Calculated properties

Within r²SCAN, a random alloy of Hf0.733Sm0.267N [Fm-3m] is found to have a volume per atom of 13 A^3/atom.